First-principles data

| crystal | space group | system | method | remark | result |
|---|---|---|---|---|---|
| reaction Hf(MeCp)(CH3)* → Hf(CH3)* + (MeCp)* on Hf/N-terminated HfN(100) | - | - | optB88-vdW//rev-vdW-DF2 | the same calculation in rev-vdW-DF2 missed its lab check; DFT didn't follow the whole path | intrinsic activation energy of the surface step, from the adsorbed reactant 1.57 eV |
| the gas-phase dissociation IrCp(NCMe)⁻ → Ir(NCMe)⁻ (rearranged) + Cp | - | NCMe: acetonitrile | ωB97M-V//ωB97X-D3(BJ) | not checked against measurements; the ion may have a lower form; a ground state's spin is unsure | dissociation energy D_0 4.29 eV |
| bare Si<sub>0.5</sub>Ge<sub>0.5</sub>(100) in the p(2×2) buckled-dimer reconstruction | - | Si atom (in SiH3; bonded to 3 H, and to Ge of the surface) of reacted Si2H6 (split into SiH3 (on Si) and SiH3 (on Ge)), 0.82 nm⁻² coverage | r²SCAN ΔSCF on r²SCAN+rVV10 geometries | not checked against measurements; one random arrangement of the alloy; other products may be lower | Si 2p3/2 XPS chemical shift referenced to the Si atom bonded to Si and 3 H in the free Si<sub>2</sub>H<sub>6</sub> molecule -1.47 eV; initial-state contribution to the Si 2p3/2 core-level shift relative to Si bonded to 3 H and Si in gas-phase Si<sub>2</sub>H<sub>6</sub> 0.58 eV; final-state contribution to the Si 2p3/2 core-level shift relative to Si bonded to 3 H and Si in gas-phase Si<sub>2</sub>H<sub>6</sub> -2.05 eV |
| amorphous phase of In-Ga-Zn-O with 3:2:1 cation stoichiometry | - | O atom (bonded to 2 In and 2 Ga; 3.44 Å from the defect) at an O vacancy (charge 0; the missing O was bonded to 2 In, 1 Ga and 1 Zn; nearest metals Zn at 1.5 Å, Ga at 1.7 Å, In at 2.2 Å, In at 2.7 Å and In at 3.2 Å) | r²SCAN | not checked against measurements; a learned potential made the glass; with the core hole its sign may differ | O 1s binding energy shift in the initial-state approximation, relative to the O mean in the pristine film 0.60 eV; initial-state O 1s core-level shift (CLS) from the same atom's binding energy in the pristine structure 0.00 eV |
| C interstitial (C_i) near the interface, nitrided SiO<sub>2</sub> on 4H-SiC polar faces | - | 5.6 Å into the amorphous SiO2 from interface 2, the C face, (000-1), of 4H-SiC against nitrided SiO2, bonded to 2 O + 1 Si at charge +2, bonded to 1 O + 2 Si at charge -2, Fermi level at the VBM of 4H-SiC, against graphite | HSE06 | one site in one model; includes a wider rearrangement of the stack; its rebonding leaves an atom further out short of a bond; involves a charge that breaks a bond of the interface's own; not converged with the cell's size; not checked against measurements | formation energy of the defect with charge q = -2 9.78 eV |
| tetragonal PbTiO3 | P4mm | Fe on Pb's site | HSE06 | this method missed its lab check on levels | ZPL energy for electron capture by the +1 charge state 1.76 eV; Franck–Condon shift for electron capture at charge +1 1.52 eV; mean phonon energy of the q → q − 1 electron-capture transition with q = +1 74 meV; lower bound on the HR factor for electron capture at charge +1 20.5; classical barrier height E<sub>b</sub> for radiationless electron capture at defect charge +1 0.01 eV |
| gas-phase proton-transfer reaction Si(OCH<sub>3</sub>)(OH)<sub>3</sub> + H<sub>2</sub>O → Si(OH)<sub>4</sub> + CH<sub>3</sub>OH | - | - | CCSD(T)//ωB97X-D3(BJ) | - | ΔH<sub>r</sub>(T = 298 K) 3.8 kJ mol⁻¹ |
| c-Ge (Fd-3m) at a substitutional O doping level of 6.8×10²⁰ cm⁻³ (atomic fraction 1.56%) | - | periodic array of neutral dopants, at the undoped r2SCAN lattice, site symmetry mm2, no spin-orbit coupling, conduction band edge taken at L | r²SCAN | not checked against measurements; another form is close in energy, and other methods may prefer it; its carriers are neither clearly free nor bound | host-core-aligned shift of the conduction band minimum (CBM) with doping 0.062 eV; retained spectral weight at the conduction band minimum (CBM) 79 %; O character of the CBM 0.3 % |
| F⁻-assisted H<sub>2</sub>O<sub>2</sub> oxidation of the Ge–H bond in GeH<sub>3</sub>-H in water | - | one-step oxidation by 1 molar preassociated etchant with 3 added explicit waters | B3LYP-D4/C-PCM | this method missed its lab check; ωB97M-V's barriers for Ge and SiGe are far above those from measured etch rates | Gibbs free energy rise ΔG (25 °C, between the two barrier-defining points of ωB97M-V) 149.5 kJ mol⁻¹ |
| amorphous In-Zn-O with In:Zn = 5:1 | - | O atom (neighbours Zn at 1.95 Å (which has 4 O), In at 2.06 Å (5 O), In at 2.13 Å (6 O)), defect-free, melt-quenched sample 2, broadened by 1 eV, energy scale aligned to the experimental peak of ZnO | r²SCAN with half a core hole | not checked against measurements; a learned potential made the glass | σ<sub>peak</sub> (O K-edge absorption, 1st of 4 peaks) 0.77 Mb; O K-edge XAS peak cross-section (peak 2 of 4) 0.85 Mb; peak absorption cross section σ<sub>peak</sub> at the oxygen K edge (3rd peak out of 4) 0.93 Mb; σ<sub>abs</sub> at the 4th of 4 O K-edge maxima 0.53 Mb |
| (110) face of GaSb with no adsorbed species | - | recoil ejection of Ga from the surface, T = 0 K, cell area A = 1.58 nm², outward recoil ⊥ surface, Ga bound to 3 substrate Sb atoms, height −0.77 Å relative to the topmost atom | r²SCAN | - | ⟨d(Ga-Sb)⟩ to the surface before the kick 2.63 Å; pre-kick Bader charge of the kicked Ga 0.32 e; mean Bader charge ⟨q_Sb⟩ of its bonding partners before the recoil -0.30 e |
| reaction Ru(Me-amd)2(CO)2* → Ru(Me-amd)(CO)2* + Me-amd* on Ru(0001) precovered with 5.0 O per nm² | - | 1.59 nm² cell, Me-amd: N,N'-dimethylacetamidinate | rev-vdW-DF2 | this method missed its lab check on clean surfaces' barriers | intrinsic activation energy of the surface step, from the adsorbed reactant 0.49 eV; energy of the activated complex relative to the reactant in the gas phase -3.34 eV |
| monoclinic Ga<sub>2</sub>O<sub>3</sub> | - | (V<sub>O</sub>–Be<sub>Ga</sub>) defect complex, with the Ga site 4-coordinated by O (⟨d⟩ = 1.84 Å) and the O site 3-coordinated by Ga (⟨d⟩ = 1.91 Å), net spin moment 1 μ_B at q = 0, 0 μ_B at q = -1, q = -1 metastable | HSE06 | one charge is never the lowest (negative U); from an extrapolated curve; such barriers missed their lab check, and real ones can be far lower | ΔE<sub>b</sub> for e⁻ capture (Marcus), initial charge state 0 0.21 eV |
| Zn<sub>2</sub>SnO<sub>4</sub> (P<sub>4122</sub>):Zr_Sn 25%, 3.1×10²¹ cm⁻³ | - | non-SOC calculation, ordered array of neutral impurities, host at its undoped r2SCAN lattice constants | TASK on r²SCAN geometries | not checked against measurements | CB velocity ratio (doped/undoped, corrected for zone folding, at the E<sub>F</sub> expected for 1 e⁻ per dopant) 1.03; unfolded conduction-band spectral weight at the Fermi level expected for one electron per dopant 84 %; Zr-projected weight of the conduction band at the E<sub>F</sub> expected for one electron per dopant 3.6 %; host CB weight on the substitution site before doping (at E<sub>F</sub> for one electron per dopant) 6.4 % |
| gas-phase proton-transfer reaction TaH<sub>3</sub>I<sub>2</sub> + H<sub>2</sub> → TaH<sub>4</sub>I + HI | - | - | ωB97M-V//ωB97X-D3(BJ) | this method missed its lab check on transition metals' reaction enthalpies | ΔH<sub>r</sub>(T = 298 K) 169.1 kJ mol⁻¹; molar Gibbs energy change on reaction at 100 °C and a pressure of 1 bar 160.2 kJ mol⁻¹; molar Gibbs energy change on reaction at 200 °C and a pressure of 1 bar 157.4 kJ mol⁻¹; molar Gibbs energy change on reaction at 300 °C and a pressure of 1 bar 154.7 kJ mol⁻¹; molar Gibbs energy change on reaction at 400 °C and a pressure of 1 bar 152.0 kJ mol⁻¹ |
| monoclinic HfO<sub>2</sub> | - | (Nb<sub>Hf</sub>–N<sub>O</sub>) defect complex, charge +1, spin 1/2, on the O site with 3 Hf at a mean 2.08 Å, about C1 symmetry, nucleus: O with 3 Hf at 2.02 to 2.16 Å, 2.8 Å from the atom with the most spin | DD-PBE0 on HSE06 geometries | this charge is never the stable one | isotropic ¹⁷O HFCC -9.07 MHz; anisotropic ¹⁷O hyperfine coupling constant b (A∥ = a + 2b) -4.89 MHz; quadrupolar coupling constant χ of oxygen-17 0.89 MHz; net unpaired spin inside the atomic Voronoi polyhedron 0.028 electrons |
| amorphous Ga-Zn-O with Ga:Zn = 1:5 | - | O atom (neighbours Zn at 1.98 Å (which has 4 O), Zn at 2.02 Å (4 O), Zn at 2.10 Å (3 O), Zn at 2.16 Å (4 O), Zn at 2.30 Å (4 O); 2.86 Å from the defect) at an O vacancy (charge 0; the missing O was bonded to 4 Zn; nearest metals Zn at 1.5 Å, Zn at 1.5 Å, Zn at 1.9 Å, Zn at 2.4 Å and Zn at 3.4 Å), convolved with a 1 eV broadening function, energies calibrated on the observed peak of ZnO | r²SCAN with half a core hole | not checked against measurements; a learned potential made the glass | σ<sub>peak</sub> (O K-edge absorption, 1st of 3 peaks) 0.95 Mb; O K-edge XAS peak cross-section (peak 2 of 3) 1.09 Mb; peak absorption cross section σ<sub>peak</sub> at the oxygen K edge (3rd peak out of 3) 0.40 Mb |
| Si_2O≡Si dangling bond near the Si(001)/Al<sub>2</sub>O<sub>3</sub> interface | - | 0.6 Å into the Si from interface 2, the lower (001) face of Si against Al2O3, total charge 0, reaction: Si• + HCl → Si-Cl + H | RPBE | one path at one site in one model; the released atom ends up bonded, not free; an end point may not be fully relaxed; the path dips below its start; the path dips below its end; not checked against measurements | energy change of the reaction (products minus reactants) -0.90 eV |
| reaction Mo(CH2CHCH2)Cp(CO)2* → MoCp(CO)2* + CH2CHCH2* on Mo(321) precovered with 1.8 (Cp) per nm² | - | surface cell area 1.67 nm² | RPBE//rev-vdW-DF2 | the barrier may be far too high, as the path may not begin at the reactant's lowest pose; the clean surface was searched harder than the layer; DFT didn't follow the whole path; the clean surface's value is doubtful | coverage-induced shift of the transition-state energy from its clean-surface value, both relative to the gas phase 0.94 eV |
| otherwise hydrogen-covered silicon (110) face | - | band of the bend of SiH bonded to Ge and two Si (2 modes per cell) beside the reacting site before the step B2H6(g) → BH3* + BH3(g) (at two bonded surface atoms (bare Ge and bare Ge)), cell area 1.3 nm² | GGA-PBEsol | not checked against measurements | infrared intensity I<sub>⊥</sub> (per cell, field perpendicular to the surface plane) 0.9 km/mol |
| cubic GaAs | - | (V<sub>As</sub>–Se<sub>As</sub>) defect complex, net spin moment: 0 μB for charge 0, 1 μB for charge -1 | DD-r²SCAN | one charge is never the lowest (negative U); the same atoms are lower as another defect; it has rearranged away from the named sites; one vibration describes it poorly; from an extrapolated curve; such values missed their lab check | S (q = 0, from the q = -1 geometry) 34 |
| near-interfacial H_i defect in an a-HfO<sub>2</sub>/a-SiO<sub>2</sub> stack | - | 0.1 Å from interface 1 in a-HfO<sub>2</sub>, bonded to 1 O for q = +1 and to 1 Si for q = -1 | HSE06 | one site in one model; the H stays a proton, with its electrons on the stack's own atoms | total spin moment in charge state 0 1 Bohr magnetons; H–O bond length, the shortest bond of the H atom, in charge state 0 0.995 Å; intrinsic atomic orbital (IAO) partial charge of H in charge state 0 0.38 e; maximum Hirshfeld spin moment on a single atom (Hf), charge state 0 0.30 Bohr magnetons |
| fourth transition state in the aqueous oxidation of the Si-H bond of SiH(NH2)2-H (a cluster model of hydrogen-rich nitride or polysilazane) by H2O2 | - | 3 further explicit waters, etchant at 1 mol/L, multistep oxidation; at this point: 3 H transfers | ωB97M-V/SMD//B3LYP-D4 | - | WBI of the Si–H bond to the leaving group 0.78; IAO charge on the central Si atom 1.28 e; IAO charge on the leaving H -0.25 e |
| a bilayer of ZrSSe (S-Zr-Se from the bottom) on SnSe2 in AbC BcA stacking | - | sites lettered from the bottom, anions in capitals, strained to a common lattice | rev-vdW-DF2 | not checked against measurements; sensitive to the choice of valence shells | energy difference ΔE from the AbC AbC configuration 19.36 meV per unit cell; distance from the top atomic plane of the lower layer to the bottom atomic plane of the upper layer 3.087 Å |